First-principles data

Formula, Symmetry, System, Theory, Remark, Result
"freestanding ZrO2 membrane with (101) faces and 5 cation layers, derived from the tetragonal P42/nmc polymorph", -, "O exchanged for NH on both surfaces at 4 per 45 Å² each, indexed to lattice parameters 3.6, 3.6 and 5.2 Å", r2SCAN on r2SCAN+rVV10 geometries, not checked against measurements; sensitive to the arrangement of H, abs(E_vac(top face) − E_vac(bottom face)) 0.01 eV
free pair of neutral potassium and cobalt atoms, -, for the lowest-energy unrestricted determinant found, scalar-relativistic Hartree-Fock, unlike r2SCAN's, number of unpaired electrons (nα − nβ) at r = 1.2 Å 2; number of unpaired electrons (nα − nβ) at r = 1.3 Å 2; number of unpaired electrons (nα − nβ) at r = 1.4 Å 2; number of unpaired electrons (nα − nβ) at r = 1.5 Å 2; number of unpaired electrons (nα − nβ) at r = 2.2 Å 4; number of unpaired electrons (nα − nβ) at r = 2.4 Å 4
elementary step *CH3CH2CH3 → *CH3CH2CH2 + *H on the Ni/Si-terminated (010) facet of NiSi in the cell setting with b < a < c, -, -, rev-vdW-DF2, -, "length of the breaking C-H bond in the transition state 1.81 Å; ν_imag of the transition state (magnitude, slab frozen) 623 1/cm; net Bader charge on the adsorbate in the activated complex -0.18 e; ΔE_ZPE‡ for the forward reaction -0.14 eV"
gaseous GaH(NH3)⁻, -, "doublet, in loosely held pieces, anion of: amminehydridogallium", ωB97X-D3(BJ), the ion is at best metastable, zero-point vibrational energy (ZPVE) 1.094 eV; smallest harmonic wavenumber 97 1/cm; ω_max (harmonic) 3598 1/cm
"amorphous multicomponent oxide with In, Ga and Zn cations in a mole ratio of 1:1:2", -, "O atom (bonded to 1 In, 1 Ga and 2 Zn; 3.96 Å from the defect) at interstitial H (charge -1; as H on metal; nearest metals Ga at 1.7 Å, In at 1.9 Å, Zn at 2.7 Å, In at 3.1 Å and Zn at 3.2 Å)", DFT (r2SCAN), such values missed their lab check; a learned potential made the glass; usually not the lowest form at this charge, ¹⁷O quadrupole coupling constant (C_Q) -2.55 MHz; EFG asymmetry parameter η 0.18
gas-phase dissociation GaMe(NEt2)⁺ → GaMe + NEt2⁺ (rearranged), -, -, ωB97M-V//ωB97X-D3(BJ), not checked against measurements, D(0 K) 0.89 eV
amorphous In-Zn oxide (In:Zn = 1:1), -, "O atom (bonded to 1 In and 2 Zn; 3.49 Å from the defect) at interstitial H (charge -1; as a hydroxyl; nearest metals Zn at 2.5 Å, Zn at 2.6 Å, Zn at 2.7 Å, In at 2.8 Å and Zn at 3.0 Å)", DFT (r2SCAN), "such values missed their lab check; a learned potential made the glass; it may ionize in a larger cell; metals trap two of the electrons, and in HSE06 such forms are almost never as stable as charge +1; includes a lasting rearrangement of the glass", ¹⁷O quadrupole coupling constant (C_Q) 5.58 MHz; EFG asymmetry parameter η 0.22
chlorine substituting for oxygen in amorphous indium gallium zinc oxide (In:Ga:Zn = 3:2:1), -, "O site originally coordinated by Zn (2.01 Å) and two In (2.04, 2.10 Å), EF at the CBM, referenced to ½Cl2 and ½O2", HISS, "a learned potential made the glass; not checked against measurements; one site in one model; the ion has left its site, so it's more like an interstitial near a neutral vacancy", formation energy in charge state -1 2.41 eV
InMe3 adsorbed on bare RuAl(110), -, "coverage 1.00 per nm², intact", r2SCAN+rVV10, "at best metastable, as a reacted form is lower in r2SCAN+rVV10", shortest bond from adsorbate In to surface Ru 3.00 Å; shortest bond from adsorbate In to surface Al 2.68 Å; shortest bond from adsorbate C to surface Ru 2.46 Å; shortest bond from adsorbate H to surface Ru 2.05 Å; largest change in In-C bond length on adsorption 0.092 Å; largest change in C-H bond length on adsorption 0.031 Å
amorphous SiO2 with 4.1 OH per nm², -, "reaction O-H* + O-AlEt2* → (O)2AlEt* + C2H6 (later ligand exchange; following O-H* + AlEt3 → O-AlEt2* + C2H6; the grafted Al is bonded to one O and one OH of the surface), 1.45 nm² cell", r2SCAN+rVV10, one patch of a glass that a learned potential made, TS distance between the H and C atoms that become bonded 1.79 Å; transition-state interatomic distance of the O–H bond broken in the reaction 1.04 Å; transition-state interatomic distance of the Al–C bond broken in the reaction 2.05 Å; lower bound on the imaginary vibrational wavenumber of the transition state 171 1/cm
4H-SiC, -, "O interstitial neighboring the C self-interstitial, 4H polytype, charge 0, C1 symmetry, atom: the defect's C, with 2 C and 2 Si as neighbours", DFT (r2SCAN), -, "ωE (stiffest axis, all other atoms clamped) 1098 1/cm; single-atom vibrational frequency along the axis of intermediate stiffness with all other atoms frozen 840 1/cm; Einstein-oscillator wavenumber ν̃_E for one atom vibrating along its axis of smallest force constant in an otherwise rigid lattice 553 1/cm"
polar orthorhombic (Pca21) HfO2 with La on 3.12% of the cation sites and Nb on 3.12% of the cation sites, -, "stress-free, one quasi-random Hf30LaNbO64 cell", DFT (r2SCAN), not checked against measurements, tr(ε∞)/3 4.76
Ni-Al compound NiAl, "Pm-3m, #221", migration of the B interstitial, PBEsol + harmonic transition-state theory on rescaled r2SCAN geometries and vibrations, "not checked against measurements; one hop wasn't confirmed by a DFT saddle, so a barrier may be higher; a lower path may have been missed; most of the impurity would be trapped at vacancies, so a measured diffusivity would be lower", "base-10 logarithm of the diffusivity D (m²/s) at 100 °C -9.2; base-10 logarithm of the diffusivity D (m²/s) at 400 °C -8.3; base-10 logarithm of the diffusivity D (m²/s) at 800 °C -7.9; effective activation energy of diffusivity, −kB d(ln D)/d(1/T), at 400 °C 0.14 eV; log10 of the diffusion pre-exponential factor D0 (m²/s) at 400 °C -7.3"
orthorhombic GeSe, -, B interstitial, r2SCAN+rVV10, this charge state isn't settled, "shortest B–Se bond length, q = +3 2.08 Å; shortest B–Se bond length, q = +1 2.06 Å; shortest B–Se bond length, q = 0 2.06 Å"
interstitial B at the Si-terminated CoSi2(111) ∥ Ta-terminated WC-prototype TaN(0001) coincidence interface, -, "A = 0.86 nm² per solute, coincidence lattice of 7:12 surface meshes, azimuthal rotation 10.9°, TaN strained by -2.2% and -2.2%", DFT (r2SCAN), "not checked against measurements; an idealized interface, with no sites tried inside the TaN; the conductor would break within itself first", interstitial-solute segregation energy to the TaN fracture surface from bulk CoSi2 (negative for favorable segregation) -2.24 eV
adsorbate-free Si(100) with buckled Si-Si dimers in a p(2×2) arrangement, -, "Cl atom (in AlCl2; bonded to Al; one of 2 alike) of reacted AlMeCl2 (split into AlCl2 (on Si) and CH3 (on Si)), at a coverage of 0.85/nm²", r2SCAN ΔSCF on r2SCAN+rVV10 geometries, not checked against measurements; other products may be lower, core-level Cl 2p3/2 binding-energy shift (relative to Cl bonded to Al in gaseous AlMeCl2) -1.32 eV; initial-state part of the Cl 2p3/2 shift (relative to Cl bonded to Al in gaseous AlMeCl2) 0.50 eV; final-state (screening) part of the Cl 2p3/2 shift (relative to Cl bonded to Al in gaseous AlMeCl2) -1.82 eV